Simulation summary

| compound | symmetry | system | functional | remark | result |
|---|---|---|---|---|---|
| diamond (C) | - | H in an interstitial position paired with a substitutional S impurity, charge 0, spin 1/2, about Cs symmetry, nucleus: S with 1 H at 1.28 Å and 4 C at 1.71 to 1.78 Å, part of the defect and with the most spin | PBEsol on HSE06 geometries | - | quadrupole coupling eQVzz/h of ³³S -8.72 MHz; net spin on the atom (in its Voronoi cell) 0.263 electrons |
| α-quartz SiO2 | P3221 | B on Si's site next to S on O's site, charge +2, spin 1/2, about C1 symmetry, nucleus: S with 1 O at 1.58 Å and 1 Si at 2.36 Å, part of the defect and with the most spin | HSE | the sign means little, as η is near 1 | quadrupole coupling eQVzz/h of ³³S -36.4 MHz; field-gradient asymmetry η 0.99 |
| monoclinic HfO₂ | P2₁/c, #14 | O-site S paired with O-site C, charge +1, spin 1/2, on the O site with 3 Hf at a mean 2.08 Å and the O site with 3 Hf at a mean 2.08 Å, about C1 symmetry, nucleus: S with 1 C at 1.72 Å and 4 Hf at 2.42 to 3.06 Å, part of the defect, 1.72 Å from the atom with the most spin | PBEsol on HSE06 geometries | - | quadrupole coupling eQVzz/h of ³³S -20.6 MHz; net spin on the atom (in its Voronoi cell) 0.133 electrons |